DFT results

Formula, Space group, System, Theory, Remark, Result
OH-terminated amorphous SiO2 (4.1 OH nm⁻²), -, "reaction O-H* + HfCp2Me2 → O-Hf(C5H5)2Me* + CH4 (HfCp2Me2 = bis(cyclopentadienyl)dimethylhafnium) at a full inhibitor layer of butylphosphonic acid (bound by BuPO3H2 + OH* → PC4H10O3* + H2O; 3.4 per nm²), less one molecule per cell,, 1.45 nm² surface unit cell, gas-phase pressure of 10 Pa", transition-state theory on HSE06-D3(BJ)//r2SCAN+rVV10, not checked against measurements; a higher saddle may lie on the way; one patch of a glass that a learned potential made; the slab has a lower form; with estimated vibrations, "lg(k/s⁻¹) for the reaction starting from the adsorbed state, 250 °C 1.6"
hydrogenated amorphous silicon carbide (SiC:H) with 42% H (modelled as Si40C44H60), -, one Ar atom, transition-state theory on PBE0-D3(BJ) on r2SCAN+rVV10 geometries, "not checked against measurements; the glass is a bond-switching model; uncertain by an order of magnitude or more; a real film may be far more permeable; in some cells the top is approximate, as no saddle converged", "median log10 gas permeability over 5 cells (mol·m⁻¹·s⁻¹·Pa⁻¹, dilute limit, 25 °C) -50.3; median log10 gas permeability over 5 cells (mol·m⁻¹·s⁻¹·Pa⁻¹, dilute limit, 200 °C) -36.9; median log10 gas permeability over 5 cells (mol·m⁻¹·s⁻¹·Pa⁻¹, dilute limit, 400 °C) -30.2"
gaseous Ir(C5Me5), -, name: (pentamethylcyclopentadienyl)iridium, ωB97M-V//ωB97X-D3(BJ), a ground state's spin is unsure, Ir 5d character of the orbital vacated on vertical ionization 45 %; C 2p character of the orbital vacated on vertical ionization 44 %; H 1s character of the orbital vacated on vertical ionization 5 %; fraction of the vertically ionized orbital outside the occupied free-atom shells 6 %; r_rms of the orbital vacated on vertical ionisation 1.9 Å
ZrO2 (polar orthorhombic Pca2₁) doped with Y on 6.25% of the cation sublattice and charge-balanced by vacancies on 1.56% of O sites, -, "(111) film, +1% biaxial strain, Zr30Y2O63 SQS cell, homogeneous polarization switching via Pbcm with O crossing the cation planes", DFT-r2SCAN, not checked against measurements, barrier height for polarization switching 151.3 meV per formula unit; energy difference between the reversed and initial states at fixed dopant positions 0.0 meV per formula unit; Ps along c (ΔP/2) 69.4 μC cm⁻²
InAs, -, "C-on-In substitution, net charge +1 per defect, number density 1 x 10^20/cm^3, scattering by free charge carriers excluded", PBEsol (partly with r2SCAN force constants) + T-matrix and Boltzmann transport, "the same calculation in r2SCAN missed its lab check on dopants that give free carriers; the defect's scattering is probably a little low; from a small supercell, whose images affect the defect strongly; the host's gap nearly or wholly closes in this functional", "κL (300 K, defect IFC perturbation only) 13.7 W/m·K"
fragmentation pathway [HfHCl]⁺ → HfH + [Cl]⁺ (gas phase), -, -, ωB97M-V//ωB97X-D3(BJ), not checked against measurements, dissociation energy D_0 10.91 eV
wurtzite GaN with Zn on 8.33% of the cation sites and Nb on 4.17% of the cation sites, -, "stress-free, one quasi-random Ga42Zn4Nb2N48 cell, uniform polarization reversal through the layered hexagonal structure", r2SCAN+rVV10, not checked against measurements, barrier height for polarization switching 413.1 meV per formula unit; energy difference between the reversed and initial states at fixed dopant positions 2.6 meV per formula unit; Ps along c (ΔP/2) 132.1 μC cm⁻²
pristine Al(111) surface, -, "reaction Cl* + SiMe3* → SiMe3Cl (ligand's removal by a reducing agent's fragment; following SiMe3Cl → SiMe3* + Cl*; the grafted Si is bonded to one Al of the surface), 1.10 nm² surface cell", transition-state theory on rev-vdW-DF2//r2SCAN+rVV10, not checked against measurements, log10 of the rate constant in s⁻¹ at 100 °C -4.5; log10 of the rate constant in s⁻¹ at 200 °C -1.0; log10 of the rate constant in s⁻¹ at 300 °C 1.3; log10 of the rate constant in s⁻¹ at 400 °C 2.9
N at the coincidence interface of Mo(110) with N-terminated TiN(111), -, "solute coverage 1 atom per 0.98 nm², 14:13 coincidence cell, 0.8° rotation, TiN strained 0.2% and -2.7%", DFT-r2SCAN, "this method missed its lab check; an idealized interface, with no sites tried inside the TiN; the fracture surfaces are metastable", "change in ideal work of separation per segregant atom, Rice-Wang thermodynamic model, segregant on the TiN fracture surface (negative if embrittling) 1.73 eV; solute effect on work of separation, ΔW_sep per unit area, solute on the TiN cleavage surface 0.28 J/m²"
aqueous deprotonation reaction [Zn(CH2N5)(H2O)5]⁺ → [Zn(CH2N5)(OH)(H2O)2] + H⁺ + 2 H2O, -, "ligand, in any protonation state: 5-aminotetrazolate", PBE0-D3(BJ)/SMD//B3LYP-D4 with no outer waters and a literature proton hydration energy, the same calculation in ωB97M-V/SMD missed its lab check; the method's mean absolute error on like measurements is 4.1 log units, acid dissociation constant (pKa) at 25 °C 8.0
bixbyite In2O3, -, "F-on-O substitution paired with an interstitial F atom, charge +1, spin 1/2, about C1 symmetry, nucleus: In with 6 O at 2.11 to 2.21 Å, 4.52 Å from the atom with the most spin", r2SCAN on HSE06 geometries, the isotropic part lacks core polarization, isotropic hyperfine coupling constant a_iso for ¹¹⁵In -192 MHz; ¹¹⁵In dipolar hyperfine coupling T (A∥ = A_iso + 2T) 4.64 MHz
an isolated pair of neutral Ge and Pt atoms, -, "lowest electronic state found, relative to the separate atoms", scalar-relativistic ωB97M-V, "not checked against measurements; lacks spin-orbit coupling, which matters here", interaction potential at an internuclear distance of 1.6 Å 6.350 eV; interaction potential at an internuclear distance of 1.8 Å -1.319 eV; interaction potential at an internuclear distance of 2 Å -3.863 eV
amorphous In-Ga oxide (In:Ga = 3:1), -, "In atom (bonded to 5 O; 3.56 Å from the defect) at an O vacancy holding one H (charge -1; as H on metal; the missing O was bonded to 3 In and 1 Ga; nearest metals In at 2.0 Å, Ga at 2.1 Å, In at 2.5 Å, In at 3.3 Å and In at 3.6 Å)", LAK on r2SCAN geometries, "such values missed their lab check, which had only other elements; a learned potential made the glass; it may ionize in a larger cell; metals trap two of the electrons, and in HSE06 such forms are almost never as stable as charge +1; includes a lasting rearrangement of the glass", nuclear quadrupole interaction constant C_Q(¹¹⁵In) 274 MHz
reaction Rh(CH2CHCHCH2)(Cp)* → Rh(Cp)* + CH2CHCHCH2* on Rh(211), -, -, harmonic transition-state theory on RPBE//rev-vdW-DF2, DFT didn't follow the whole path, log10 of the rate constant of the forward reaction in s⁻¹ at 200 °C 12.7; log10 of the rate constant of the forward reaction in s⁻¹ at 300 °C 12.7; log10 of the rate constant of the forward reaction in s⁻¹ at 400 °C 12.8; log10 of the backward rate constant in site⁻¹ s⁻¹ at 300 °C and unit coverages -2.0; log₁₀ of the surface reaction probability per collision from the gas phase at 300 °C 0.0
diffusion of the Al self-interstitial in bulk NiAl, -, -, RPBE+D4, "the same calculation in r2SCAN missed its lab check; the defect's lowest form includes an antisite, and might come apart", migration energy 0.28 eV
gas-phase dissociation Hf(NMe2)3(OH)⁺ → Hf(NMe2)2(OH)⁺ + NMe2, -, -, ωB97M-V//ωB97X-D3(BJ), not checked against measurements, dissociation energy D_0 2.58 eV
gas-phase silylation Pt(CH3)2(cod) + SiH4 → Pt(SiH3)(CH3)(cod) + CH4, -, "cod: 1,5-cyclooctadiene", PW6B95-D3(BJ)//ωB97X-D3(BJ), not checked against measurements, singlet TS enthalpy at 298 K with respect to the isolated reactants (step 2 of 2) 78.9 kJ mol⁻¹
fluorinated rutile SnO2 (110) facet (initially 4.7 bridging and 4.7 terminal F/nm²) at a surface uptake of 0.8 HF/nm², -, "removal of one surface atom as SnF4(g), 1.29 nm² surface cell", HSE06//r2SCAN+rVV10, not checked against measurements; an upper bound; sensitive to the slab's thickness, "removal energy of the most easily removed site found, with surface species providing any ligands 4.68 eV"
gas-phase ion-pair formation e⁻ + Mo(NtBu)F2 → MoF2⁻ + NtBu⁺ (rearranged) + e⁻, -, -, ωB97M-V//ωB97X-D3(BJ), not checked against measurements; a ground state's spin is unsure, thermochemical threshold at 0 K 9.49 eV
cyclo[C(O)CCHCHCHCHCHCH](ads) + O(ads) → cyclo[C(O)CCCHCHCHCHCH](ads) + OH(ads) on Cu(111), -, -, rev-vdW-DF2, -, "breaking C-H bond distance at the TS 1.47 Å; TS H···O distance (bond formation) 1.15 Å; imaginary frequency of the transition state (magnitude, rigid slab) 1184 cm^-1; net Bader charge of the adsorbate at the transition state -1.57 e; ΔZPE‡ (forward) -0.20 eV"
reaction Ir(acac)(CO)* → Ir(acac)* + CO* on Ir(211), -, acac: acetylacetonate, RPBE//rev-vdW-DF2, -, transition-state energy relative to the adsorbed reactant 0.23 eV
gaseous bis(acetylacetonato)tin (Sn(acac)2), -, "C atom (bonded to H and 2 C; one of 2 alike), isolated-molecule calculation", r2SCAN ΔSCF on r2SCAN+rVV10 geometries, -, C 1s core-electron binding energy (CEBE) relative to vacuum after calibration to a single measured line 289.57 eV; carbon 1s core-electron binding energy shift (ΔCEBE) from C bonded to 4 H in gaseous CH4 -1.27 eV; initial-state component of the C 1s binding energy shift with respect to C coordinated by 4 H atoms in gaseous CH4 0.25 eV; final-state term of ΔBE(C 1s) vs. gas-phase CH4 (reference C bonded to 4 H) -1.52 eV
WO2Cl2* + Zn* -> WO2Cl* + ZnCl* on W (110), -, -, RPBE//rev-vdW-DF2, "a pose with a barely broken bond is lower; only an estimate, as no saddle converged", reaction barrier referenced to the separately adsorbed reactants 0.09 eV
Hf0.5Zr0.5O2(001) thin-film capacitor (polar Pca2_1 phase) with NbN(001) electrodes at zero bias (short circuit), -, "cation-ordered monodomain film of 8 cation layers, rocksalt NbN electrodes strained to the film lattice, sharp interfaces, P relative to cubic fluorite", r2SCAN+rVV10, not checked against measurements; the film became distorted at an interface, mean out-of-plane polar cation–anion displacement δz in the bulk crystal 0.29 Å
a free-standing (112) film of 5 cation layers cut from tetragonal (P42/nmc) Hf0.5Zr0.5O2, -, "indexed on a 3.6 × 3.6 × 5.2 Å cell, Hf and Zr in alternate planes, bare", r2SCAN+rVV10, "not checked against measurements; the film left that phase as it relaxed, and what it became depends on the search", "average Bader charge on the cations of cation plane 1, counting inwards from the surface (mean of the two sides) 2.59 e; average Bader charge on the cations of cation plane 2, counting inwards from the surface (mean of the two sides) 2.64 e; average Bader charge on the cations of cation plane 3, counting inwards from the surface (mean of the two sides) 2.69 e"
"zinc blende Al0.67Sc0.33N doped with Hf on 12.5% of cation sites, charge-compensated by cation vacancies on 4.17% of cation sites", -, "fully relaxed, single Al24Sc16Hf6N48 SQS", DFT-r2SCAN, not checked against measurements, energy above the wurtzite phase 188.4 meV per formula unit
N adatom layer on the (10-15) face of ruthenium, -, surface cell area 1.35 nm², RPBE//rev-vdW-DF2, the surface itself rearranges; lies above a mixture of thinner and denser layers in rev-vdW-DF2, "average formation energy per adsorbate at a coverage of 17.7 nm⁻², relative to gas-phase N2 0.58 eV"
monoclinic HfO2, P21/c, "Re-on-Hf substitution, total magnetization (μB): 1 for q = -2, 0 for q = -3, metastable minimum for q = -2", HSE06 + one-dimensional multiphonon theory, "one charge is never the lowest (negative U); such values missed their lab check badly, and real capture can be far faster", "electron trapping cross-section at room temperature, direct multiphonon mechanism, trap charge -2 before capture 1.9e-18 cm²; electron trapping cross-section at 150 K, direct multiphonon mechanism, trap charge -2 before capture 1.5e-19 cm²; electron trapping cross-section at 450 K, direct multiphonon mechanism, trap charge -2 before capture 5.7e-18 cm²; direct multiphonon electron capture coefficient at room temperature for the defect in charge state -2 1.8e-11 cm³/s; apparent activation energy for thermally activated electron capture, from σn(T) near 300 K, capture at charge -2 0.08 eV"
2H-WS2, P63/mmc, Sn on W's site, r2SCAN+rVV10, the spin is unsure, "N_unpaired (q = -1) 1; N_unpaired (q = -2) 0.0; local magnetic moment on the Sn atom in charge state -1, within its PAW sphere 0.01 Bohr magnetons"
aqueous-phase Si–N bond scission via acidic hydrolysis with H3O⁺ at the SiF2-NH site of a SiF2NH(SiH2NH)2 ring cluster representing silicon nitride, -, "etchant conc. 1 M, 3 added explicit waters, 2nd alternate to the lowest path located, associative type", r2SCAN-D4/SMD//B3LYP-D4, "this method missed its lab check; rough, as a constrained structure stands in for a saddle; ωB97M-V's Si-N barriers are far below those from measured etch rates", largest free energy barrier at 25 °C measured from the reactants or any preceding minimum 67.1 kJ mol⁻¹
phosphosilicate glass (PSG) with P:Si = 1:8 (Si32P4O74 model), -, "reaction P=O + NH3 → P(NH2)-OH of one molecule with one P=O bond, at one 1.45 Å bond picked for a low transition state and for a low product, with the attacked P bonded to 4 O, and the double bond's O to 1 P, in the product", r2SCAN+rVV10, the glass is a bond-switching model, distance from the attacked P to the double bond's O 1.67 Å; distance from the molecule-derived N to the attacked P site 1.61 Å; internuclear distance r from the transferred H to the N of the attacking molecule 2.88 Å; distance from the double bond's O to the transferred H 0.98 Å
reaction tmm* → CH2C(CH)CH2* + H* on Si-terminated tetragonal MoSi2(112), -, tmm: trimethylenemethane, rev-vdW-DF2, not checked against measurements, energy of reaction with all species adsorbed separately 0.10 eV